[PBEsol + Landauer transport] B at the symmetric (10-13)[1-210] tilt GB in Ru (hcp), interstitial solute, N/A = 4.5 nm⁻² (remark: the same calculation in r2SCAN missed its lab check on pure metals' clean boundaries; may not be converged): segregation-induced change in GB specific resistance = 0.047 fΩ m², specific resistance = 0.367 fΩ m², mean probability of electron backscattering at the interface = 39.1 %, Landauer conductance per unit area = 1.064 ×10¹⁵ S/m²
[PBEsol + Landauer transport] C at the Σ11 (113)[1-10] symmetric tilt grain boundary in fcc Cu, interstitial, 1.18 solute atoms per nm² (remark: the same calculation in r2SCAN missed its lab check on pure metals' clean boundaries): segregation-induced change in GB specific resistance = 0.142 fΩ m², specific resistance = 0.207 fΩ m², mean probability of electron backscattering at the interface = 19.1 %, Landauer conductance per unit area = 0.9201 ×10¹⁵ S/m²